Q: What does GGA-PBE give for NiCu3 (R-3m) (+1% biaxial strain in the (0001) plane, other dimensions held)?
A: The density of states within about 0.2 eV of the Fermi level is 0.547 states/eV per atom, the mean Fermi velocity is 5.214 10⁵ m/s and the energy relative to the unstrained cell is 1.562 meV/atom.

Task: estimate the MS2 result for NbBiCa2O6 (Pmm2) (remark: doubtful).
Answer: mean electron effective mass 2.37 m_e

Q: What does PET-OMat-S (machine-learned potential) give for CoPt5Mn6 (Pmmm)?
A: The bulk modulus is 127 GPa.

Task: estimate the MACE-MPA-0 (machine-learned potential) result for ZrSi2N4 (Cc).
Answer: volume 11.0 Å³/atom